First-principles data

* D0c Pt3Al, tantalum-on-platinum substitution (site 1 of 2), 1 of 24 replaced: DFT-r2SCAN a 5.532 Å, c lattice constant 7.767 Å, mean distance between the dopant and its 12 nearest neighbours 2.773 Å, relative change in mean atomic volume 0.712 %